Computed values

formula  symmetry  case  functional  remark  result
AlSb  F-43m  Te on Sb's site at the Sb core of the 90° Shockley partial, Burgers vector 1/6⟨112⟩, line along ⟨110⟩, glide plane (111), core structure: glide set, with the double-period reconstruction, one defect per 17.5 Å of line  r2SCAN  -  distance from Te to its nearest atom (at the core, charge -2) 2.65 Å; Löwdin charge of Te (at the core, charge -2) 0.02 e; Hirshfeld moment of Te (at the core, charge -2) 0.02 μB; distance of its best site from the core's centre (charge -2) 0.9 Å; excess Voronoi volume of its best site in the clean core (charge -2) 5.4 %
baddeleyite (ZrO₂)  -  substitutional Co impurity at the Zr site (Co_{Zr}), charge -1, spin 2, about C1 symmetry, nucleus: Co with 5 O at 1.89 to 2.30 Å, part of the defect and with the most spin  HSE06  not checked against measurements  quadrupole coupling eQVzz/h of ⁵⁹Co 186 MHz; field-gradient asymmetry η 0.43
clean Co(0001) single-crystal surface  -  ordered monolayer of the thiol C11H22S (R-SH → RS* + ½ H2, R = undec-10-enyl), 5.44 × 10¹⁴ molecules/cm², 2 per cell  rev-vdW-DF2  this kind of calculation missed its lab check  monolayer thickness (from the uncoated surface's top atom to the molecules', not counting H) 15.1 Å
interstitial O near the interface of amorphous HfO2 on amorphous InGaZn4O7  -  2.4 Å into the amorphous HfO2 from interface 1, bonded to 3 Hf + 1 O at charge +2, bonded to 4 Hf at charge -2  HISS  one site in one model; includes a wider rearrangement of the stack; the defect moves or rebonds away from this site; not converged with the cell's size; the same calculation in HSE06 missed its lab check  effective correlation energy U (charge -1) -1.91 eV
W  Im-3m, #229  periodically ordered alloy containing 1 Al_W per 16 W lattice sites, W₁₅Al cell in Pm-3m, no net charge, uniaxial-stress tension in [100], other stress components zero  RPBE  not checked against measurements; earlier instabilities weren't tested  ideal tensile strength (first peak of the true stress) 23.5 GPa; engineering tensile strain at the peak stress 13.9 %; change in the ideal tensile strength from the pure host's -14.4 %
O* on Ir(211) with 9.1 pre-adsorbed CO* per nm²  -  1.09 nm² surface supercell  optB88-vdW//rev-vdW-DF2  the same calculation in rev-vdW-DF2 missed its lab check on clean surfaces  formation energy (against H2O(g) and H2(g)) 0.97 eV; change in adsorption energy from the clean surface (positive if weaker) 1.22 eV
gas-phase formation of NbH₄Cl and SiH₃Cl from NbH₃Cl₂ and SiH₄ via ligand exchange  -  -  r2SCAN-D4//ωB97X-D3(BJ)  not checked against measurements; the saddle lies below the separated products  activation enthalpy at 298 K (from separated reactants, singlet path) 67.0 kJ/mol
bare CaO(100)  -  reaction CaCl2* + pyridine(g) → CaCl2(py)* (py = pyridine) at a top Ca atom (originally bonded to 5 O), 1.37 nm² cell  ωB97M-V//r2SCAN+rVV10  not checked against measurements; a state may be metastable  reaction energy of the ligand's uptake -0.95 eV